compound & space group & method & result \\
\hline
CrCu2K3Cl9 & C2/m & r2SCAN+U & average K Bader charge 0.89 e; average Cu Bader charge 0.86 e; average Cr Bader charge 1.66 e; average Cl Bader charge -0.67 e \\
La2NiGa10 & I4/mmm & r²SCAN & average La Bader charge 1.45 e; average Ni Bader charge -0.55 e; average Ga Bader charge -0.24 e \\
In2NiBa8 & C2/m & r²SCAN & average Ba Bader charge 0.69 e; average Ni Bader charge -1.63 e; average In Bader charge -1.94 e \\
MnP2O7 & P-1 & r2SCAN+U & average Mn Bader charge 2.17 e; average P Bader charge 3.89 e; average O Bader charge -1.42 e \\
NpNa2KO4 & Fmmm & r2SCAN+U & average K Bader charge 0.80 e; average Na Bader charge 0.87 e; average Np Bader charge 2.59 e; average O Bader charge -1.28 e \\
Ga3CoY4 & Pmm2 & r²SCAN & average Y Bader charge 1.52 e; average Co Bader charge -1.54 e; average Ga Bader charge -1.52 e \\
In2K3RbBr6 & C2/m & r2SCAN+rVV10 & average Rb Bader charge 0.83 e; average K Bader charge 0.84 e; average In Bader charge 0.72 e; average Br Bader charge -0.80 e \\
CoF3 & C2/c & r2SCAN+U & average Co Bader charge 2.04 e; average F Bader charge -0.68 e \\
In2AgSbTe2 & Cmc2_1 & r2SCAN+rVV10 & average Ag Bader charge 0.01 e; average In Bader charge 0.69 e; average Sb Bader charge -0.23 e; average Te Bader charge -0.59 e \\
IrFe2W & I-4m2 & r²SCAN & average W Bader charge 0.71 e; average Fe Bader charge 0.26 e; average Ir Bader charge -1.24 e \\
Rh6IrPt5 & Immm & r²SCAN & average Rh Bader charge 0.17 e; average Ir Bader charge 0.00 e; average Pt Bader charge -0.21 e \\
Mn2Ni6PbTe3O18 & P6_3/m & r2SCAN+U & average Pb Bader charge 1.50 e; average Ni Bader charge 1.32 e; average Mn Bader charge 1.59 e; average Te Bader charge 3.37 e; average O Bader charge -1.26 e \\